First-principles data

Crystal, System, Method, Remark, log10 of the rate constant from the adsorbed state in s⁻¹ at 250 °C
a-SiO2 with a surface OH coverage of 4.1 per nm², "reaction hexyne → C6H10(HO)* (in which the surface's Si-O bond parts, with what it took from the surface in brackets; hexyne = 3-hexyne), A = 1.45 nm², P = 10 Pa", transition-state theory on optB88-vdW//r2SCAN+rVV10, r2SCAN+rVV10 missed its lab check on sticking probabilities; one patch of a glass that a learned potential made; the slab has a lower form; with estimated vibrations, -7.0